{"compound": "amorphous SiO2 with 4.1 OH/nm²", "system": "reaction O-H* + AlEt3 → O-AlEt2* + C2H6 (AlEt3 = triethylaluminium), A = 1.45 nm² per cell", "method": "r²SCAN+rVV10", "remark": "one patch of a glass that a learned potential made; the slab has a lower form", "partial charge of the reacting O atom at the transition state from Bader analysis [e]": -1.49, "partial charge of the reacting H atom at the transition state from Bader analysis [e]": 0.52, "partial charge of the reacting Al atom at the transition state from Bader analysis [e]": 2.40, "partial charge of the reacting C atom at the transition state from Bader analysis [e]": -0.64}